Computed values

| formula | case | method | remark | ⁷¹Ga C_Q [MHz] | electric field gradient asymmetry parameter |
|---|---|---|---|---|---|
| a-InGaZnO4 obtained at a quenching rate of 3 K ps⁻¹ | Ga atom (bonded to 4 O at 1.79 to 1.89 Å), defect-free quenched configuration #5 | r2SCAN meta-GGA | such values missed their lab check; a learned potential made the glass | -20.1 | 0.88 |